{"compound": "CaSeO4", "space_group": "Pbcn", "method": "r2SCAN", "E_f [eV per atom]": -1.64, "lab value": "CaSeO4 (phase not stated): formation enthalpy = -1112.1 kJ/mol (powder, 298 K, solution calorimetry)"}
{"compound": "rock-salt HfN", "method": "r2SCAN", "E_f [eV per atom]": -1.92, "lab value": "formation enthalpy = -369.2 kJ/mol (298.15 K)"}